Calculated properties

Task: estimate the PW91 result for InAl5P3As3 (P1).
Answer: hole mass (harmonic mean over directions) 0.262 m_e

Q: What does GGA-PBE give for the point defect V_O^{×} (site 1 of 6) in Al3GaO6 (Cm) (30-atom cell)?
A: The mean outward shift of the defect site's first shell of neighbours is -0.065 Å and the largest shift of a host atom is 0.437 Å.

Q: What does GGA-PBE give for MgBi2O6 (Pmn21) (remark: doubtful: it includes the strain energy of another functional's geometry)?
A: The energy of formation is -1.13 eV per atom.

Q: What does HSE06@PBE give for Zn2Hg2S3Se (Pmm2)?
A: The calculated widest gap near the Fermi level is 1.166 eV and the calculated gap between filled and empty levels is 1.166 eV.